Computed values

| formula | case | functional | remark | result |
|---|---|---|---|---|
| borophosphosilicate glass with three B and two P to 14 Si (modelled as Si28B6P4O75) | reaction P-O + H2 → P-H + H-O of one molecule with one P-O bond, at one 1.56 Å bond picked for a low transition state, with the attacked P bonded to 4 O, and the leaving O to 1 P and 1 Si at an angle of 152° to the bond | PBE0-D3(BJ) on r2SCAN+rVV10 geometries | the glass is a bond-switching model | computed HOMO–LUMO gap at Γ of the initial molecule-free cell 7.63 eV; computed Γ–Γ gap of the periodic cell at the reactant-complex geometry 7.63 eV; computed supercell band gap at Γ in the product state 7.63 eV |
| otherwise H-covered Si(110) | reaction SnH4(g) → SnH3* + H* (dissociative adsorption) at two top atoms that surface each other across a trough (bare Si and bare Si), 1.25 nm² cell | HSE06-D3(BJ)//r2SCAN+rVV10 | not checked against measurements | adsorption energy before reaction (negative if bound) -0.37 eV; product energy referenced to the separated reactants -2.88 eV |
| bare wz-ZnO(10-10) | reaction Zn(HCOO)* + HCOOH(g) → Zn(HCOO)2* + H* (on O) at a top Zn atom (originally bonded to 3 O), cell area 1.34 nm² | ωB97M-V//r2SCAN+rVV10 | not checked against measurements; a state may be metastable | ΔE_rxn for the ligand-uptake step -1.74 eV |
| Co impurity in a Σ7 [-111](321) symmetric tilt boundary of FCC Rh | substitutional solute on the Rh site, 1.23 atoms nm⁻² | DFT-r2SCAN | - | nearest-neighbor Co-Rh distance (shortest) 2.41 angstrom; q_Bader(Co solute) 0.41 e; Δδn (normal expansion, relative to clean GB) -0.04 angstrom; moment on the Co solute atom 2.11 μ_B |
| clean Mo(110) surface after uptake of 4.8 Cl atoms/nm² | reaction 1/2 Cl2(g) → Cl(surface), cell area 0.84 nm² | r2SCAN+rVV10 | this method missed its lab check | coverage-averaged reaction energy, 0 → this coverage -3.27 eV; coverage-averaged reaction energy, 3.6 nm⁻² → this coverage -3.22 eV |
| gaseous ZrF4(NHMe2)⁻ | doublet, anion of: (dimethylamine)tetrafluorozirconium | ωB97X-D3(BJ) | the ion is at best metastable | zero-point energy 2.779 eV |
| hafnon (HfSiO4) | Bi_{Hf}, most stable geometry for each charge state | DFT-HSE06 | the supercell may bias an open shell's anisotropy; not checked against measurements | biaxial strain coefficient of the formation energy, (001) plane, tensile strain positive, charge state q = 0 -143 meV/%; slope of defect formation energy vs. axial tensile strain, uniaxial stress in the [100] direction, q = 0 -68 meV/% |
| Si-doped GaAs (F-43m, 8.1×10²⁰ cm⁻³, 3.7% of Ga sites substituted) | periodically repeated neutral dopants, lattice constants fixed at the undoped r2SCAN values, no SOC | HSE06 on r2SCAN geometries | not checked against measurements | position of the L conduction-band minimum relative to Ec before doping 0.405 eV; conduction valley shift (EL − Ec)_doped − (EL − Ec)_undoped 0.033 eV |